compound  symmetry  theory  remark  theoretical electronic band gap [eV]
ordered Zr$_2$Al$_{0.5}$In$_{0.5}$  Pmmn  DFT-PBEsol  -  0.00
Cu$_3$Bi$_3$Te$_5$Se  Cm  DFT (LDA)  doubtful: the cells may differ in a second way, such as a distortion that only some of them made, so their differences needn't come from the stated change  0.16